Simulation summary

At the DFT-PBEsol level, wurtzite-stannite Cu2MnGeS4 shows a calculated electronic gap between occupied and empty levels of 0.055 eV and a calculated max. energy gap near EF of 0.357 eV. In the lab, it shows a band gap of 1.9 eV.
According to hybrid DFT (HSE06), Li_Zn (site 1 of 3) in monoclinic MgCd2Zn3S6 (Cm) (1 in 9) (remark: doubtful: the run may have ended in a false, metastable or unconverged electronic or spin state) has a calculated electronic gap between occupied and empty levels of 0.000 eV.
At the r²SCAN+D3(BJ) level, triclinic In3GaPSb3 (P1) shows a calculated electronic gap between occupied and empty levels of 0.173 eV.
At the hybrid DFT (HSE06) level, neutral H_i in orthorhombic Al4As3Sb (I2_12_12_1) (32-atom cell) shows a calculated electronic gap between occupied and empty levels of 0.000 eV.